First-principles data

When Mn_6 cluster adsorbed on Cu(100) (putative global minimum, unreacted with the surface) is calculated with r²SCAN+rVV10 (remark: this method missed its lab check; a larger cell may hold a lower, longer shape), the energy released per atom when isolated adatoms aggregate into the cluster (positive if exothermic) is 0.33 eV, the detachment energy of one atom to an isolated adatom is 0.55 eV, the per-atom atomisation energy of the adsorbed cluster into gas-phase atoms, leaving the clean slab is 3.15 eV, the energy cost of dividing into two surface-bound clusters with 4 and 2 atoms is 0.65 eV and the energy cost of dividing into two surface-bound clusters with 3 and 3 atoms is 0.77 eV.

When Au migration by the vacancy mechanism in Pd2Si in P-62m (on Pd's site, paired with a vacancy of Pd) is calculated with optB86b-vdW on r²SCAN geometries (remark: the same calculation in r2SCAN missed its lab check), the activation energy of diffusion at a fixed vacancy concentration is 0.98 eV.

When N at the O position complexed with Ta at the Zr position in monoclinic ZrO₂ (charge +1, spin 1/2, on the O site with 3 Zr at a mean 2.09 Å, about C1 symmetry, nucleus: O with 1 Ta at 2.20 Å and 3 Zr at 2.20 to 2.30 Å, 2.84 Å from the atom with the most spin) is calculated with r²SCAN on HSE06 geometries (remark: this charge is never the stable one), the ¹⁷O quadrupolar coupling constant C_Q is -1.74 MHz and the atomic spin population (Voronoi partitioning) is 0.024 electrons.

When the reaction 1/2 H2(g) → H(surface) on reconstructed clean β-Si₃N₄(0001) surface after adsorption of 9.3 H/nm² (1.50 nm² slab cell) is calculated with RPBE//r²SCAN+rVV10 (remark: not checked against measurements; a rebuilt layer, which a real surface needn't reach; its edge-sharing tetrahedra may be unusually reactive), the integral reaction energy at this coverage, averaged from zero coverage is -1.03 eV and the mean reaction energy between 5.3 nm⁻² and this coverage is -0.91 eV.

When a surface Ga atom (bonded to 3 N, and to C of the adsorbate; 0.1 Å below the adsorbate-free surface's top heavy atom) beside intact adsorbed acetylacetone (enol) on clean (101̄0) surface of GaN (adsorbed at a surface density of 1.01 × 10¹⁴ per cm²) is calculated with PBEsol ΔSCF on r²SCAN+rVV10 geometries (remark: its lab check passed, but had no case like this; its calibration, in a metal, may not carry over; at best metastable, as a reacted form is lower), the Ga 2p3/2 BE (vs. E_vac of the adsorbate-free surface, one-point calibration to experiment) is 1121.93 eV.

When a Cl interstitial in LiNbO3-type LiTaO₃ is calculated with DD-RSH-CAM (remark: a lower state may be missing; the guest may have taken a host atom's site; an unsure finite-size correction; this method missed its lab check), the (+5/+3) defect level above the top of the valence band is 2.17 eV and the (+5/+3) defect level below the bottom of the conduction band is 4.37 eV.

We ran r²SCAN+rVV10 on fluorinated MgO(111) with 13.1 bridging fluorine atoms per nm², after uptake of 8.7 HF per nm² (0.92 nm² slab cell) (remark: a rebuilt layer, which a real surface needn't reach) and found that its valence-band maximum (VBM) of the upper half-slab on the absolute vacuum scale is -6.76 eV and its conduction band edge of the slab's upper half on the absolute (vacuum) scale is -1.31 eV.

When adsorbed HBr on rutile GeO₂(110) after fluorination to 5.6 terminal plus 5.6 bridging F per nm² (associative (non-dissociative) adsorption at 0.93 nm⁻²) is calculated with r²SCAN+rVV10, the closest-contact distance between adsorbate H and surface F atoms not bonded to each other is 2.35 Å and the largest change in d(Br–H) from the free to the adsorbed molecule is 0.005 Å.

When the second activated complex formed as water breaks the Ga–As bond of GaCl₂(H₂O)-AsH₂ (a cluster mimicking GaAs) in an aqueous medium (3 further explicit waters, in pure water, hydrolysis; at this point: Ga-As breaks) is calculated with B3LYP-D4/C-PCM, the internuclear distance of the scissile Ga–As bond to the leaving group is 3.121 Å and the magnitude of the unstable-mode frequency is 52 1/cm.

When the surface reaction between Zn(C₂H₅)* and PtF₆* giving Zn(C₂H₅)F* and PtF₅* on platinum (111) is calculated with harmonic transition-state theory on rev-vdW-DF2 (remark: this method missed its lab check on barriers; the path may rise further; only an estimate, as no saddle converged; further bonds break past the saddle), the log10(k_rev/s⁻¹) at 300 °C, per site at unit coverages is 7.3.

When V_O+NH near the interface of amorphous SiO₂ on amorphous InGaZnO₄ (at a depth of 6.4 Å in amorphous InGaZnO₄ from interface 1) is calculated with HISS (remark: one site in one model; the passivant doesn't stay bonded at the defect; a nearby site is lower; a lower state of another sort isn't counted; includes a wider rearrangement of the stack; an unsure charge correction; the same calculation in HSE06 missed its lab check), the thermodynamic charge-state transition energy (+6/+3) measured from the valence band top of amorphous InGaZnO₄ is 1.94 eV.

When wurtzite AlN with Ga on 16.7% of the cation sites and Lu on 16.7% of the cation sites (stress-free, one quasi-random Al32Ga8Lu8N48 cell, lowest unconstrained path found for polarization reversal in 48 formula units) is calculated with LDA (remark: not checked against measurements), the activation barrier for ferroelectric switching is 77.7 meV per formula unit.